Computed values

According to r²SCAN, AuTe2I (Pmma) (+1% uniaxial strain along [001]) has a d_max from Au to its first coordination shell of 2.714 angstrom and a strain averaged over the two transverse directions of -0.359 %.